Simulation summary

[HSE06+D3(BJ)] ordered Mg0.5Cd0.5GeP2 (I-4) (remark: doubtful: it includes the strain energy of another functional's geometry): energy relative to the composition-weighted average of CdGeP2 and MgGeP2 in their I-42d forms = -2.731 meV per atom